Compound & Symmetry & System & Theory & Result \\
\hline
Cu2NaKSe2 & P-3m1 & - & GGA-PBEsol & minimum optical phonon frequency ω_min at the Γ point (imaginary modes negative) 46.62 cm^-1 \\
Sn2PbGeSe2Te2 & Pm & -1.6% biaxial strain in the (001) plane & HISS & theoretical minimum direct band gap 0.685 eV \\